Computed values

DFT-r2SCAN predicts that Ag substituting for Pt in Pt2In3 [P-3m1] (8.33% Ag) has a density of states within about 0.4 eV of the Fermi energy of 0.240 states/eV per atom.